{"formula": "breakdown of CCH₂CCHCHCC already adsorbed on iridium (100) into CCHCHCC* and CH₂C*", "xc": "r2SCAN+rVV10//rev-vdW-DF2", "remark": "the same calculation in rev-vdW-DF2 missed its lab check; the barrier may be too low, as DFT didn't follow the whole path", "activation barrier from the adsorbed reactant [eV]": 1.24}
{"formula": "Si", "case": "antimony-platinum pair (Sb_Si–Pt_Si), charge 0, spin 1/2, about Cs symmetry, nucleus: Si with 4 Si at 2.35 to 2.37 Å, 3.85 Å from the atom with the most spin, mean of 2 alike", "xc": "hybrid DFT (HSE06)", "net spin on the atom (in its Voronoi cell) [electrons]": 0.044, "net s spin on the atom (in its PAW sphere) [electrons]": 0.004, "net p spin on the atom (in its PAW sphere) [electrons]": 0.013, "net d spin on the atom (in its PAW sphere) [electrons]": 0.002}
{"formula": "RhSi", "sg": "Pnma", "case": "magnesium diffusion by exchange with a vacancy, Si sublattice, paired with V_Si, lattice parameters b < a < c", "xc": "DFT (r2SCAN)", "remark": "not checked against measurements; activation energies built on it missed their lab check", "migration barrier (along [010]) [eV]": 1.04, "upper bound on the migration barrier (in all three dimensions) [eV]": 1.91, "top of the highest hop in which the guest moves (above the lowest guest-vacancy pair) [eV]": 0.45}
{"formula": "amorphous In-Zn oxide (In:Zn = 2:1)", "case": "O atom (bonded to 3 In; 2.93 Å from the defect) at an O vacancy (charge 0; the missing O was bonded to 2 In and 1 Zn; nearest metals In at 1.5 Å, In at 1.9 Å, Zn at 2.1 Å, Zn at 3.6 Å and In at 3.6 Å)", "xc": "LAK on r2SCAN geometries", "remark": "such values missed their lab check; a learned potential made the glass; includes a lasting rearrangement of the glass", "quadrupole coupling C_Q of ¹⁷O [MHz]": 4.06}
{"formula": "AlN", "case": "nitrogen-silicon pair (Nᵢ–Si_Al), +1 charge state, S = 1/2, symmetry close to Cs", "xc": "DD-PBE0 on HSE06 geometries", "net spin on all the Al atoms [electrons]": 0.05, "net spin on all the N atoms [electrons]": 0.93, "net spin on all the Si atoms [electrons]": 0.01}
{"formula": "AlAs (F-43m) with C on 6.25% of the Al sites (1.4×10²¹ cm⁻³)", "case": "periodic array of neutral dopants, at the undoped r2SCAN lattice, no spin-orbit coupling", "xc": "LAK on r2SCAN geometries", "remark": "not checked against measurements", "calculated mean energy of the minority-spin impurity band in the gap (above the valence band edge) [eV]": 1.72, "calculated bottom of the minority-spin impurity band in the gap (above the valence band edge) [eV]": 1.43, "calculated top of the minority-spin impurity band in the gap (above the valence band edge) [eV]": 1.83, "filling of the minority-spin impurity band in the gap [%]": 4, "share on C of the minority-spin impurity band in the gap [%]": 23, "share on C's neighbors of the minority-spin impurity band in the gap [%]": 41}
{"formula": "adsorbate-free 4H-SiC(112̄0) surface", "case": "surface Si atom (bonded to 3 C, and to Cl of the adsorbate; 0.1 Å below the adsorbate-free surface's top heavy atom) beside reacted SiMe3Cl (split into C2H6ClSi (on C and Si) and CH3 (on Si)), adsorbate coverage of 0.93 per nm²", "xc": "PBEsol ΔSCF on r2SCAN+rVV10 geometries", "remark": "its lab check passed, but had no case like this; other products may be lower", "core-level Si 2p3/2 binding energy (from the vacuum level of the adsorbate-free surface, calibrated to one measured line) [eV]": 105.84, "core-level Si 2p3/2 binding-energy shift (relative to the substrate's own line) [eV]": 0.28}
{"formula": "As on Ga's site near the interface of HfO2 on GaAs(110)", "case": "1.1 Å into the GaAs from interface 2, the lower (110) face of GaAs against HfO2, at a site bonded to 3 As + 1 O", "xc": "DFT (r2SCAN)", "remark": "one site in one model; shallow levels aren't counted; includes a wider rearrangement of the stack; the defect moves or rebonds away from this site", "stable charge with the Fermi level at the VBM of GaAs [e]": 0.00, "stable charge with the Fermi level at the CBM of GaAs [e]": -2}
{"formula": "amorphous Na2Si2O5", "case": "one He atom, at one cell's bottleneck, in a ring of 1 Na, 5 Si and 6 O atoms, centred 1.51 Å from the nearest atom of the undisturbed glass, closest contact He to Na 2.01 Å, at the transition state", "xc": "r2SCAN+rVV10", "remark": "a learned potential made the glass; the top is approximate, as no saddle converged", "Bader charge of He [e]": -0.02, "largest displacement of an atom of the glass [Å]": 0.69, "strain energy of the glass [eV]": 0.25}
{"formula": "β-Si₃N₄(0001) at 6.0 Si-H/nm² plus 6.0 NH/nm²", "case": "etch step (*N)2(*NH)SiH + HF(g) + HF(g) → (*N)2(*NH)SiF + HF(g) + H2(g) (HF replacing H, with a second HF as the proton's relay), lateral cell size: 1.50 nm²", "xc": "RPBE//r2SCAN+rVV10", "remark": "r2SCAN+rVV10 missed its lab check on barriers", "activation barrier (from the adsorbed state) [eV]": 1.80, "transition-state energy (relative to the separated reactants) [eV]": 1.27, "reverse barrier (from the adsorbed products) [eV]": 2.68}
{"formula": "an As dangling bond (backed by two Ga and one Al) near the interface of Al2O3 on As-terminated GaAs(001)", "case": "1.0 Å into the GaAs from interface 2, the lower As-terminated (001) face of GaAs against Al2O3, total charge +1, reaction: among the atoms of As-H, a step that breaks As-H and forms As-H and As-As", "xc": "HISS", "remark": "one path at one site in one model; a more direct path may be much lower; the atom ends bonded to another, not bare; not checked against measurements", "reverse barrier [eV]": 1.69}
{"formula": "monoclinic HfO2", "sg": "P21/c", "case": "Os on Hf's site, charge +3, spin 1/2, about C1 symmetry, nucleus: O with 1 Os at 1.84 Å and 2 Hf at 2.31 Å, 1.84 Å from the atom with the most spin", "xc": "hybrid DFT (HSE06)", "net p spin on the atom (in its PAW sphere) [electrons]": 0.082}
{"formula": "Ga₃AlP₄", "sg": "P4̄3m", "case": "hafnium at the aluminum position (Hf_Al), atomically ordered alloy", "xc": "hybrid DFT (HSE06)", "distance from the Hf atom to its nearest neighbour, P (charge +1) [Å]": 2.50, "displacement of the Hf atom from the lattice site (charge +1) [Å]": 0.02, "distance from the Hf atom to its nearest neighbour, P (charge 0) [Å]": 2.51, "displacement of the Hf atom from the lattice site (charge 0) [Å]": 0.00, "distance from the Hf atom to its nearest neighbour, P (charge -1) [Å]": 2.50, "displacement of the Hf atom from the lattice site (charge -1) [Å]": 0.02}
{"formula": "the aqueous cleavage of the Si-C bond of SiH-CH2 at a corner of the cage Si4(CH2)6, whose other corners bear H (a cluster model of SiC) by HF2⁻", "case": "3 further explicit waters, etchant at 1 mol/L, direct path with no adduct", "xc": "LC-ωPBE-D3(BJ)/SMD//B3LYP-D4", "remark": "this method missed its lab check", "Gibbs energy of the reactant complex relative to the separated reactants (25 °C) [kJ/mol]": 27.0, "Gibbs energy of the transition state relative to the separated reactants (Si-F forms, Si-C breaks and H transfer, 25 °C) [kJ/mol]": 175.5, "Gibbs energy of the product complex relative to the separated reactants (25 °C) [kJ/mol]": -42.4}
{"formula": "reaction Ni(iPr-amd)2* → Ni(CH3CH(CH2)NC(CH3)NCH(CH3)CH3)(iPr-amd)* + H* on Al/Ni-terminated NiAl(110) precovered with 21.9 Ni per nm²", "case": "1.64 nm² cell, iPr-amd: N,N'-diisopropylacetamidinate", "xc": "rev-vdW-DF2", "remark": "this method missed its lab check on clean surfaces' barriers; the barrier may be far too high, as the path may not begin at the reactant's lowest pose; the surface itself rearranges; the program warned about an electronic state", "activation barrier from the adsorbed reactant [eV]": 1.24, "energy of the transition state relative to the gas-phase reactant [eV]": -3.34}
{"formula": "α-cristobalite SiO₂(101) slab bearing 4.9 single silanols (≡Si-OH) per square nanometer of surface", "case": "band of the O-H stretch of OH bonded to Si (one mode per cell) at the reacting site after the step O-HfCl3* + H2O2 → O-HfCl2(OOH)* + HCl (earlier: HfCl4 binds at O-H and loses Cl as HCl), slab model with a cell area of 1.6 nm²", "xc": "HSE06-D3(BJ)", "remark": "the product may have lower forms", "mean length of the stretching bonds [Å]": 0.959}
{"formula": "amorphous indium gallium oxide with an atomic In:Ga ratio of 1:2", "case": "O atom (bonded to 1 In and 2 Ga; 3.17 Å from the defect) at interstitial H (charge -1; as a hydroxyl; nearest metals Ga at 2.5 Å, Ga at 2.6 Å, In at 2.6 Å, Ga at 2.8 Å and In at 2.8 Å)", "xc": "LAK on r2SCAN geometries", "remark": "such values missed their lab check; a learned potential made the glass; metals trap two of the electrons, and in HSE06 such forms are almost never as stable as charge +1; includes a lasting rearrangement of the glass", "quadrupole coupling C_Q of ¹⁷O [MHz]": 5.16}
{"formula": "Ti", "sg": "P6₃/mmc", "case": "sulfur hopping between interstitial positions, S adjacent to 6 Ti at the highest saddle of the three-dimensional diffusion path, with host Ti shifted out of lattice positions", "xc": "DFT (r2SCAN)", "remark": "rough, from a coarse k-mesh", "relaxation volume [Å³]": 18.9}
{"formula": "first intermediate species in the splitting of the W–O linkage of WO₂(OH)–OWO₂OH (a molecular cluster model of WO₃) by H₃PO₄ attack in water", "case": "1 further explicit water, etchant at 1 mol/L, a path on which the metal first binds the new group; at this point: with the bond whole and a new group other than water on the metal", "xc": "B3LYP-D4/C-PCM", "W-O distance (bond to the leaving group) [Å]": 1.967}
{"formula": "isolated B adatom on Ag(100)", "xc": "transition-state theory on PBEsol", "remark": "the same calculation in r2SCAN+rVV10 missed its lab check on barriers; the saddle lies beneath the surface; the prefactor is assumed, and may be tenfold off", "rate per path of hopping in the easiest direction (25 °C) [s⁻¹]": 5.1e-07, "rate per path of hopping in the easiest direction (100 °C) [s⁻¹]": 0.0044, "rate per path of hopping in the easiest direction (250 °C) [s⁻¹]": 140, "rate per path of hopping in the easiest direction (400 °C) [s⁻¹]": 49000}
{"formula": "monoclinic ZrO₂", "sg": "P2₁/c", "case": "nitrogen-gallium pair (N_O–Ga_Zr), charge -1, spin 1/2, on the O site with 3 Zr at a mean 2.09 Å, about C1 symmetry, nucleus: N with 1 Ga at 1.98 Å and 2 Zr at 2.20 to 2.21 Å, part of the defect and with the most spin", "xc": "hybrid DFT (HSE06)", "remark": "this charge is never the stable one", "net p spin on the atom (in its PAW sphere) [electrons]": 0.543}
{"formula": "Sn substituting for W in amorphous Ru₄₆W₂₈N₂₆", "case": "average over sites", "xc": "RPBE on r2SCAN geometries", "remark": "not checked against measurements; a learned potential made the glass; only 2 sites gave a value; sites were chosen for an easy hop of the host's atom", "barrier to hop into a neighbouring W vacancy [eV]": 1.72}
{"formula": "neutral aqueous hydrolysis of Si(SiH₃)₃-H (a molecular model of silicon) at the Si–H bond", "case": "direct path (no adduct), 1 extra explicit water, pure water", "xc": "DLPNO-CCSD(T)/CBS//B3LYP-D4 plus ωB97M-V/SMD solvation", "remark": "this method missed its lab check; the change with temperature is unreliable", "log10 of the Eyring rate per bond in s⁻¹ (80 °C, in pure water)": -16.2, "log10 of the Eyring rate per bond in s⁻¹ (160 °C, in pure water)": -12.2}
{"formula": "the reaction Ti(CH3)Cl3* + AlCl2* → Ti(CH3)Cl2* + AlCl3* on Al-terminated Al3Ti(110)", "xc": "harmonic transition-state theory on RPBE//rev-vdW-DF2", "log10 of the forward rate constant in s⁻¹ (200 °C, per site at unit coverages)": 8.1, "log10 of the forward rate constant in s⁻¹ (300 °C, per site at unit coverages)": 8.9, "log10 of the forward rate constant in s⁻¹ (400 °C, per site at unit coverages)": 9.4, "log10 of the backward rate constant in s⁻¹ (300 °C, per site at unit coverages)": 9.4}